Crystal & Case & Theory & Remark & Quadrupole interaction constant eQV_zz/h for zirconium-91 [MHz] & Local spin population from Voronoi analysis [electrons] \\
\hline
monoclinic ZrO₂ & aluminum–aluminum complex (Al_Zr–Al_Zr), charge -1, spin 1/2, about C1 symmetry, nucleus: Zr with 7 O at 2.09 to 2.25 Å, 4.0 Å from the atom with the most spin & DD-PBE0 on HSE06 geometries & this charge is never the stable one & -36.5 & 0.001 \\